DFT results

Task: estimate the rev-vdW-DF2 result for Hf$_3$ZrS$_8$ (space group R$\bar{3}$m) (+3.6% strain applied along the [1$\bar{1}$00] axis).
Answer: electron band mass 0.45 mₑ

Task: estimate the mBEEF result for SnO (space group Cmce) (at 6 GPa).
Answer: electron band mass 0.24 mₑ